PBEsol gives rhombohedral ordered AlP0.8Sb0.2 [#160] (+0.5% equibiaxial strain in (0001)) (remark: without LO-TO splitting) a top zone-centre optical mode of 441 cm-1.